First-principles data

rVV10 run on ordered W0.5Mo0.5STe in P2/m, no. 10 finished: theoretical lowest direct bandgap = 0.998 eV
DFT (LDA) run on ordered Cd0.5Hg0.5S0.25Se0.75 (11-20) in P3m1, no. 156, d_slab = 6.4 Å (remark: doubtful: it includes the strain energy of another functional's geometry) finished: γ_surf = 0.4 J m-2
DFT-HSE06 run on WMo5C3 in Cm, no. 8, neutral vacancy on the C sublattice (VC) (next to 4 Mo and 2 W), 36-atom supercell, elemental reference states (remark: doubtful: it includes the strain energy of another functional's geometry) finished: E_f = 0.5 eV
HISS+SOC run on HfTiMoNi (110) in P4mm, no. 99, d_slab = 11.2 Å finished: D(E) averaged from about 0.2 eV below to about 0.2 eV above E_F = 0.604 states/eV per atom
DFT-HSE06 run on Cs4HgP2 in R-3m, (11-20) surface, 15.3 Å film finished: theoretical lowest direct bandgap = 0.996 eV
HISS run on Na4InBr5, (100)-oriented film, slab thickness ca. 14 Å, Miller indices {310} in the underlying cubic lattice, Ag substitution at the outermost Na positions finished: conduction band minimum below the vacuum level = 2.8 eV
DFT-HSE06 run on SrCoGe2O6 (001) in C2/c, no. 15, d_slab = 10.5 Å finished: conduction band minimum below the vacuum level = 2.5 eV
DFT-HSE06 run on Y2Ni3Cu in P63/mmc, no. 194 finished: theoretical energy band gap = 0.0 eV
DFT-r2SCAN run on A15 Nb3Si, Hf-for-Nb substitution (HfNb), 1 in every 24 substituted finished: ΔE_sub = 0.4 eV
BLYP run on KNa2LaCl6 in R3, Pb substituting for Na (site 1 of 2), 1 in 6 finished: net spin magnetic moment per cell = 1 μ_B, largest single-site spin moment (m_max) = 0.298 μ_B
PET-OMat-S (machine-learned potential) run on diiron silicide (Fe2Si) in P-62m, no. 189, Os-for-Fe substitution (OsFe) (13-fold site), 1 in every 18 substituted finished: ΔE_sub = 0.6 eV
PET-OMat-S (machine-learned potential) run on RbMnI3 in P63/mmc, Cu substituting for Mn, 1 in 6 finished: ΔE_sub = 1.2 eV
DFT-HSE06 run on Mg2AgGaTe4 in I-42m, no. 121, Al-for-Ga substitution (AlGa), 1 in every 4 substituted (remark: doubtful: it includes the strain energy of another functional's geometry) finished: ΔE_sub = -0.4 eV
PBEsol+U run on GdRu3B2 in P6/mmm, no. 191, neutral vacancy on the B sublattice (VB), 36-site supercell finished: D(E) averaged from about 0.4 eV below to about 0.4 eV above E_F = 0.754 states/eV per atom, spin polarisation in the vicinity of the Fermi level = 5.25 %, net spin magnetic moment per cell = 41.33 μ_B, largest single-site spin moment (m_max) = 6.930 μ_B
MACE-MPA-0 (machine-learned potential) run on Mg2Pt5Sb in Pbam, neutral Mg-on-Sb antisite, 32-atom cell, from the pure elements finished: E_f = -0.9 eV
vdW-DF-C09 run on WAlO4 in Cmmm, no. 65, La-for-W substitution (LaW), 1 in every 4 substituted (remark: doubtful: it includes the strain energy of another functional's geometry) finished: ΔE_sub = -1.1 eV
SevenNet-l3i5 (machine-learned potential) run on Mn16SiGe in C2/m finished: bulk modulus B_0 = 185 GPa
DFT-r2SCAN run on VS in P-6m2, (11-20) surface, 10.9 Å film (remark: doubtful) finished: γ_surf = 0.9 J m-2
DFT-r2SCAN run on Zr4CoAg (110) in P4/mmm, no. 123, d_slab = 4.5 Å (remark: doubtful: it includes the strain energy of another functional's geometry) finished: γ_surf = 1.7 J m-2
MACE-MPA-0 (machine-learned potential) run on Fe2Co2Ge (0001) in R-3m, no. 166, d_slab = 4.1 Å finished: γ_surf = 2.4 J m-2
PET-OMat-S (machine-learned potential) run on YTi2Ga2 in I4/mmm, no. 139 finished: V/N = 20 Å³/atom
DFT-r2SCAN run on CrPd3Cu3, (0001)-oriented film, ~11 Å thick, indexed on the ordered crystal's axes, outermost Cr replaced by Mn finished: D(E) averaged from about 0.2 eV below to about 0.2 eV above E_F = 0.465 states/eV per atom, spin polarisation in the vicinity of the Fermi level = 43.35 %, largest single-site spin moment (m_max) = 4.275 μ_B
DFT-PBEsol run on In5As2Sb3 in C2/m finished: D(E) averaged from about 0.4 eV below to about 0.4 eV above E_F = 0.496 states/eV per atom
DFT-PBEsol run on NaLiAl2Se4 in I-4 finished: bulk modulus B_0 = 34 GPa
DFT-r2SCAN run on Sr4GeTeI2 in P2/m, no. 10, Sb-for-Ge substitution (SbGe), 1 in every 4 substituted finished: lattice constant a = 8.298 Å, b-axis lattice constant = 4.756 Å, c lattice constant = 8.312 Å, average of the 6 shortest interatomic distances from the doping site = 3.251 Å, volume change per atom = -0.538 %
SevenNet-0 (machine-learned potential) run on FePt2Ni6 in C2/m, no. 12 finished: bulk modulus B_0 = 239 GPa
HISS run on Zn2SeTe in Cm, (010) surface, 8.3 Å film finished: theoretical energy band gap = 3.1 eV; vs experiment: bulk ZnSe0.5Te0.5 (alloy, F-43m): band gap = 2.12 eV
DFT-PBEsol run on Ra2SrPtO6 in Fm-3m, no. 225 finished: V/N = 16 Å³/atom
PET-MAD-S 1.6 (machine-learned potential) run on Ca2TeCl2 (11-20) in P-3m1, no. 164, d_slab = 9.0 Å finished: γ_surf = 0.5 J m-2
MACE-MPA-0 (machine-learned potential) run on CoPt2 in I4/mmm, no. 139, Ni-for-Pt substitution (NiPt), 1 in every 18 substituted finished: ΔE_sub = 0.1 eV
DFT-PBEsol run on Sc3GeS2, (001)-oriented film, around 11 Å thick, {110} surface in the parent cubic setting finished: D(E) averaged from about 0.2 eV below to about 0.2 eV above E_F = 0.396 states/eV per atom
DFT (LDA) run on CaMgGa2 in Fm-3m, (110) surface, 7.3 Å film (remark: doubtful: it includes the strain energy of another functional's geometry) finished: γ_surf = 1.0 J m-2